First-principles data

We ran HSE12s on the (001) surface of GdScO3 (space group P21/m) (12.0 Å film) and found that its ionization potential is 6.7 eV.
We ran DFT (PBEsol) on a neutral vacancy on the Si sublattice (site 1 of 3) in CSi₇ (space group I4̄2m, No. 121) (Si-rich environment, 32 atoms per supercell) and found that its defect formation energy is 3.3 eV.
When a neutral vacancy on the Sb sublattice in ordered AlAs₀.₇₅Sb₀.₂₅ (space group I2₁2₁2₁, No. 24) (32-site supercell, all Δμ = 0 relative to the elemental phases) is calculated with BEEF-vdW (remark: doubtful: it includes the strain energy of another functional's geometry), the defect formation energy is 2.9 eV.
When a neutral Ba interstitial in BaCrP2O7 (space group P-1) (44-atom cell, from the pure elements) is calculated with DFT (r2SCAN), the defect formation energy is 3.0 eV.
When Ge₂Pt₃Si₂(0 0 1) surface (space group C2/m, No. 12) (t_film = 5.0 Å) is calculated with DFT (PBEsol), the surface energy σ is 1.2 J/m^2.
We ran DFT (r2SCAN) on a Rh-for-Co substitution (site 2 of 3) in B₄Co₅La₂ (space group Fmmm, No. 69) (1 in every 15 substituted) and found that its energy of substitution is -0.7 eV.
When ordered Ba₀.₅Sr₀.₅InAlTe₄ (space group P422, No. 89) is calculated with r2SCAN+rVV10 (remark: doubtful: it includes the strain energy of another functional's geometry), the enthalpy of formation is -1.0 eV/atom.
When a neutral Pt vacancy (11-fold site) in Pt5PbSi (space group P4/mmm) (28-atom cell) is calculated with DFT (LDA), the DOS near EF (about ±0.4 eV) is 0.258 states/eV per atom.
We ran rev-vdW-DF2 on a sheet of Hf2TaSe6 (space group C2/m) (2 layers) and found that its energy of cleavage is 0.3 J/m^2.
We ran MS2 on an atomically thin sheet of I₄LiSc (space group C2/m, No. 12) (number of layers: 1) (remark: doubtful: it includes the strain energy of another functional's geometry) and found that its enthalpy of formation is -1.4 eV/atom.
We ran r2SCAN+rVV10 on a Fe-for-Pt substitution in Ba₄O₆Pt (space group R3̄c, No. 167) (1 in every 4 substituted) and found that its energy of substitution is -1.1 eV.
We ran DFT (r2SCAN) on a Ba-for-Sr substitution (site 3 of 3) in CaO₉Ru₂Sr₃ (space group P2₁/c, No. 14) (1 in every 12 substituted) (remark: not the ground state) and found that its theoretical widest band gap in the vicinity of the Fermi level is 0.665 eV and its theoretical E_LUMO − E_HOMO is 0.665 eV.
When Ga₂LaSc₂ (space group I4/mmm, No. 139) is calculated with DFT (r2SCAN), the enthalpy of formation is -0.6 eV/atom.
When CN₄Sc₅(0 0 1) surface (space group I4/m, No. 87) (t_film = 6.7 Å) is calculated with DFT (r2SCAN), the surface energy σ is 1.4 J/m^2.
When Se₂TeZn₃(0 1 0) surface (space group Cc, No. 9) (t_film = 18.4 Å) is calculated with DFT (r2SCAN), the theoretical energy band gap is 2.0 eV.
We ran BLYP on the (110) surface of Zr2Ti2CrN5 (space group I4/mmm) (6.6 Å film) and found that its DOS near EF (about ±0.2 eV) is 0.337 states/eV per atom, its spin polarisation of the electronic states near the Fermi level is -2.19 % and its maximum local spin moment is 3.210 Bohr magnetons.